Computed values

the reaction RuO(OH)* → RuO2* + H* on Ru(10-15) by harmonic transition-state theory on r2SCAN+rVV10//rev-vdW-DF2 (remark: the same calculation in rev-vdW-DF2 missed its lab check on barriers) -> log10 of the rate constant of the forward reaction in s⁻¹ at 200 °C 5.6, log10 of the rate constant of the forward reaction in s⁻¹ at 300 °C 6.9, log10 of the rate constant of the forward reaction in s⁻¹ at 400 °C 7.8, log10(k_rev/s⁻¹) at 300 °C, per site at unit coverages 3.5
detachment of CH₂CHCH from surface-bound Co(CH₂CHCH), with both CH₂CHCH and Co staying adsorbed, on Co(0001) by harmonic transition-state theory on optB88-vdW//rev-vdW-DF2 (remark: the same calculation in rev-vdW-DF2 missed its lab check on barriers; the saddle has no imaginary mode on a rigid slab) -> log10 of the rate constant of the forward reaction in s⁻¹ at 200 °C 11.9, log10 of the rate constant of the forward reaction in s⁻¹ at 300 °C 12.1, log10 of the rate constant of the forward reaction in s⁻¹ at 400 °C 12.2, log10(k_rev/s⁻¹) at 300 °C, per site at unit coverages 11.5
the reaction Mo(CH3C(CH2)(CH3)N)* → Mo* + CH3C(CH2)(CH3)N* on Mo(110) by harmonic transition-state theory on RPBE//rev-vdW-DF2 (remark: an earlier saddle may be higher) -> log10 of the rate constant of the forward reaction in s⁻¹ at 200 °C 10.2, log10 of the rate constant of the forward reaction in s⁻¹ at 300 °C 10.6, log10 of the rate constant of the forward reaction in s⁻¹ at 400 °C 10.9, log10(k_rev/s⁻¹) at 300 °C, per site at unit coverages 7.9
step HCOOH* + F* → HCOO* + HF* on Ir(111) with a preadsorbed F coverage of 11.6 nm⁻², slab area 1.03 × 10⁻¹⁴ cm² per cell by harmonic transition-state theory on rev-vdW-DF2 (remark: this method missed its lab check on clean surfaces' barriers; only an estimate, as no saddle converged; may be too fast, as any rise to the separated fragments isn't counted) -> log10 of the site-normalized forward rate constant in s⁻¹ at unit coverages, 200 °C 7.8, log10 of the site-normalized forward rate constant in s⁻¹ at unit coverages, 300 °C 8.9, log10 of the site-normalized forward rate constant in s⁻¹ at unit coverages, 400 °C 9.6
surface reaction Al(CH₃CH(CH₂)CH₃)(Cp)(ads) → Al(Cp)(ads) + CH₃CH(CH₂)CH₃(ads) on Al₃Sc(111) with Al/Sc termination by harmonic transition-state theory on optB88-vdW//rev-vdW-DF2 (remark: the same calculation in rev-vdW-DF2 missed its lab check on barriers) -> log10 of the rate constant of the forward reaction in s⁻¹ at 200 °C 4.8, log10 of the rate constant of the forward reaction in s⁻¹ at 300 °C 6.2, log10 of the rate constant of the forward reaction in s⁻¹ at 400 °C 7.1, log10(k_rev/s⁻¹) at 300 °C, per site at unit coverages 6.5
surface step Al(Me-amd)(CH₃)₂* → Al(CH₃)₂* + Me-amd* on the Al/Ir-terminated IrAl(110) surface, Me-amd: N,N'-dimethylacetamidinate by harmonic transition-state theory on RPBE//rev-vdW-DF2 -> log10 of the rate constant of the forward reaction in s⁻¹ at 200 °C 12.0, log10 of the rate constant of the forward reaction in s⁻¹ at 300 °C 12.3, log10 of the rate constant of the forward reaction in s⁻¹ at 400 °C 12.5, log10(k_rev/s⁻¹) at 300 °C, per site at unit coverages 10.1, log10 of the reaction probability per gas-surface collision at 300 °C -8.5
the reaction Ta(CH3NCH2)(N(CH3)2)* → Ta(N(CH3)2)* + CH3NCH2* on Al-terminated Al3Ta(110) by harmonic transition-state theory on r2SCAN+rVV10//rev-vdW-DF2 (remark: the same calculation in rev-vdW-DF2 missed its lab check on barriers; a much lower path may exist) -> log10 of the rate constant of the forward reaction in s⁻¹ at 200 °C -8.1, log10 of the rate constant of the forward reaction in s⁻¹ at 300 °C -4.4, log10 of the rate constant of the forward reaction in s⁻¹ at 400 °C -1.7, log10(k_rev/s⁻¹) at 300 °C, per site at unit coverages 7.3
loss of one H atom from adsorbed N(CH₃)₂ to the surface, forming CH₃NCH₂* and H*, on Si-terminated TiSi₂ (C54) (111) by harmonic transition-state theory on optB88-vdW//rev-vdW-DF2 (remark: the same calculation in rev-vdW-DF2 missed its lab check on barriers) -> log10 of the rate constant of the forward reaction in s⁻¹ at 200 °C 0.6, log10 of the rate constant of the forward reaction in s⁻¹ at 300 °C 2.7, log10 of the rate constant of the forward reaction in s⁻¹ at 400 °C 4.2, log10(k_rev/s⁻¹) at 300 °C, per site at unit coverages 3.4
I2(a) → 2 I(a) on MoSi₂(112) (tetragonal, Si termination) by harmonic transition-state theory on RPBE//rev-vdW-DF2 (remark: the saddle is mainly another motion than the bond's breaking) -> log10 of the rate constant of the forward reaction in s⁻¹ at 200 °C 11.0, log10 of the rate constant of the forward reaction in s⁻¹ at 300 °C 11.2, log10 of the rate constant of the forward reaction in s⁻¹ at 400 °C 11.3, log10(k_rev/s⁻¹) at 300 °C, per site at unit coverages -5.0, log10 of the reaction probability per gas-surface collision at 300 °C 0.0
dissociation of adsorbed AlCl into adsorbed Al and adsorbed Cl on Al/Ni-terminated NiAl(110) by harmonic transition-state theory on rev-vdW-DF2 (remark: this method missed its lab check on barriers; the saddle has no imaginary mode on a rigid slab) -> log10 of the rate constant of the forward reaction in s⁻¹ at 200 °C 0.6, log10 of the rate constant of the forward reaction in s⁻¹ at 300 °C 2.6, log10 of the rate constant of the forward reaction in s⁻¹ at 400 °C 4.1, log10(k_rev/s⁻¹) at 300 °C, per site at unit coverages 12.1, log10 of the reaction probability per gas-surface collision at 300 °C 0.0
Al(CH₃)₂BrCl + TiBr₃ → Ti(CH₃)Br₃ + Al(CH₃)BrCl reaction with all species adsorbed on Al-terminated Al₃Ti(110) by harmonic transition-state theory on RPBE//rev-vdW-DF2 (remark: the program warned about an electronic state; the saddle is only one stage's, and another may be higher; DFT didn't follow the whole path) -> log10 of the site-normalized forward rate constant in s⁻¹ at unit coverages, 200 °C -0.4, log10 of the site-normalized forward rate constant in s⁻¹ at unit coverages, 300 °C 1.7, log10 of the site-normalized forward rate constant in s⁻¹ at unit coverages, 400 °C 3.2
reaction between surface-bound IrCl₃ and SiI₃ yielding IrCl₂ and SiClI₃ adsorbates on the Si-terminated (011) face of IrSi (axes chosen so that b < a < c) by harmonic transition-state theory on RPBE//rev-vdW-DF2 (remark: a bond is so stretched that an adsorbate may be little more than its pieces; a lower path, on which other bonds change too, may exist; the barrier may be far too high, as the path may not begin at the reactant's lowest pose; further bonds break past the saddle) -> log10 of the site-normalized forward rate constant in s⁻¹ at unit coverages, 200 °C 0.5, log10 of the site-normalized forward rate constant in s⁻¹ at unit coverages, 300 °C 2.6, log10 of the site-normalized forward rate constant in s⁻¹ at unit coverages, 400 °C 4.1